Simulation summary

We ran RPBE//rev-vdW-DF2 on Si₂H₆* ⟶ SiH₃SiH₂* + H* on a 8.9 nm⁻² Cl-precovered, Si-terminated IrSi(011) surface (b < a < c) (lateral cell area: 1.57 nm²) (remark: the reactant is unbound in this method, so this means little) and found that its reaction barrier measured from the adsorbed reactant is 1.84 eV. When a Zn atom (bonded to 4 O; 3.91 Å from the defect) at an O vacancy holding two H (charge +2; as one H on metal and a hydroxyl; the missing O was bonded to 2 In and 2 Zn; nearest metals Zn at 1.9 Å, In at 2.2 Å, In at 2.5 Å, Zn at 2.6 Å and Ga at 3.3 Å) in a-In–Ga–Zn–O with cation ratio In:Ga:Zn = 1:1:2 is calculated with r2SCAN (remark: not checked against measurements; a learned potential made the glass; without the cell's charged background, about 0.2 eV higher per unit of positive charge; with the core hole its sign may differ), the initial-state Zn 1s binding energy relative to the average for zinc in the defect-free film is -0.25 eV and the initial-state Zn 1s core-level shift (CLS) from the same atom's binding energy in the pristine structure is -0.06 eV.